{"formula": "Co3Pd", "sg": "P4/mmm", "case": "neutral Co-on-Pd antisite, 32-atom cell", "xc": "DFT-r2SCAN", "mean outward shift of the defect site's first shell of neighbours [Å]": -0.044, "largest shift of a host atom [Å]": 0.046}
{"formula": "BaAu2GaAl", "sg": "P4/nmm", "case": "(100) surface, 9.2 Å film", "xc": "optB86b-vdW", "density of states within about 0.2 eV of the Fermi level [states/eV per atom]": 0.692}
{"formula": "In2Al2SbTe3", "sg": "Imm2", "xc": "DFT-PBEsol", "remark": "doubtful: the cell and its end members may not have kept one structure", "energy of mixing from In4SbTe3 and Al4SbTe3 in the I4/mmm structure [meV/atom]": 16.47}
{"formula": "BaAuIn3", "sg": "I4mm", "case": "neutral Au interstitial, 25-atom cell", "xc": "DFT-r2SCAN", "density of states within about 0.4 eV of the Fermi level [states/eV per atom]": 0.368}